First-principles data

tetragonal MgNi2Ga(110) surface in P4/mmm, no. 123, thickness t = 4.1 Å by DFT (LDA) (remark: doubtful: it includes the strain energy of another functional's geometry) => surface energy γ 1.5 J m-2
La3Zn2Al, (110) film, about 13 Å thick by DFT-r2SCAN => electronic DOS in a window of about ±0.2 eV centered on the Fermi energy 0.790 states/eV per atom